formula & symmetry & case & functional & remark & substitutional energy [eV] \\
\hline
NaCl-type hafnium carbide & - & P incorporated on the C sublattice, 1 in 16 & r2SCAN+rVV10 & doubtful: it includes the strain energy of another functional's geometry & 0.63 \\
Zn₂SiO₄ (zinc silicate) & I4̄2d & In incorporated on the Si sublattice, 1 in 4 & PW91 & - & 6.54 \\
lonsdaleite (carbon) & - & substitutional As atom, 1 in 48 & r2SCAN & doubtful: it includes the strain energy of another functional's geometry & 9.89 \\
α-cristobalite GeO2 & P41212 & F substituting for O, 1 in 16 & PBEsol & - & 0.93 \\
BaSi₂ (barium disilicide) & Pnma & In incorporated on the Si sublattice (site 3 of 3), 1 in 16 & PBE+D4 & doubtful: it includes the strain energy of another functional's geometry & 0.58 \\
C11b HfPd₂ & - & Pt incorporated on the Pd sublattice, 1 in 18 & PBE & - & -0.52 \\
CuCrS₂ (copper chromium disulfide) & R3m & Ni incorporated on the Cu sublattice, 1 in 7 & SevenNet-l3i5 (machine-learned potential) & - & 0.19 \\
tetragonal silver indium selenide & - & Sn incorporated on the In sublattice, 1 in 8 & LDA & doubtful: it includes the strain energy of another functional's geometry & 0.96 \\
GaAs (gallium arsenide) & - & Ge incorporated on the Ga sublattice, 1 in 16 & RPBE & doubtful: it includes the strain energy of another functional's geometry & 1.27 \\
C14 MgZn₂ & - & Cd incorporated on the Mg sublattice, 1 in 12 & PBEsol & - & 0.47 \\
Ta₃NbC₃ & R3m & P incorporated on the C sublattice (site 2 of 3), 1 in 12 & vdW-DF-C09 & doubtful: it includes the strain energy of another functional's geometry & 2.16 \\
Zr₁₀Sn₇ & P3̄1m & Pb incorporated on the Sn sublattice (6-fold site), 1 in 14 & MACE-MPA-0 (machine-learned potential) & - & 0.98 \\
SnSiO₄ & C222₁ & Al incorporated on the Sn sublattice, 1 in 4 & PBEsol & - & -1.94 \\
In2TeSe & P63mc & Sn substituting for In (next to 1 In and 3 Te), 1 in 16 & r2SCAN+D3(BJ) & - & 1.19 \\
famatinite Cu3SbS4 & I-42m & Si substituting for Sb, 1 in 4 & PET-MAD-S 1.6 (machine-learned potential) & - & -1.82 \\
Ba₂AgSi₃ & Fddd & In incorporated on the Si sublattice (site 2 of 2), 1 in 12 & PBE & - & 0.65 \\
PbSiGe₂ & P4̄m2 & Bi incorporated on the Ge sublattice, 1 in 16 & LDA & doubtful: it includes the strain energy of another functional's geometry & 0.77 \\
Ca₂Mn₃O₈ & C2/m & Cr incorporated on the Mn sublattice (site 2 of 2), 1 in 6 & AM05 & doubtful: it includes the strain energy of another functional's geometry & -0.50 \\
Zn2InAl3O8 & Cm & Li substituting for Zn (site 2 of 2), 1 in 4 & PBE+D3(BJ) & doubtful: it includes the strain energy of another functional's geometry & 0.48 \\
HfZr3N4 & Pmmm & O substituting for N (site 3 of 3), 1 in 16 & r2SCAN & doubtful: it includes the strain energy of another functional's geometry & -1.31 \\
SiGe & I4̄m2 & B incorporated on the Si sublattice (next to 2 Ge and 2 Si), 1 in 15 & PBE & doubtful: it includes the strain energy of another functional's geometry & 0.91 \\
InGa₃Se₄ & - & Ge incorporated on the In sublattice in a sheet, 1 in 4 & r2SCAN+rVV10 & doubtful: it includes the strain energy of another functional's geometry & 1.78 \\
Si₂GeO₆ & C2 & Ag incorporated on the Ge sublattice, 1 in 4 & PBE+D3 & doubtful: it includes the strain energy of another functional's geometry & 8.24 \\
alpha-potassium hydrogen difluoride & - & Rb incorporated on the K sublattice, 1 in 8 & LDA & - & 0.14 \\